Calculated properties

MoO2I adsorbed on Mo(110) precovered with 10.7 O per nm², 1.12 nm² cell
functional: RPBE//rev-vdW-DF2
remark: the same calculation in rev-vdW-DF2 missed its lab check on clean surfaces; the layer rearranges into a higher form than its reference, and a lower one may exist; a bond is so stretched that an adsorbate may be little more than its pieces; an adsorbed state may be short-lived; the layer has a lower arrangement that the search missed
ΔE_ads relative to the clean surface (positive = weaker adsorption): 2.28 eV